Calculated properties

compound  space group  theory  remark  ω_max(Γ) [1/cm]
Cd₂BaCs₂O₄  C2/m, monoclinic  LDA  without LO-TO splitting  499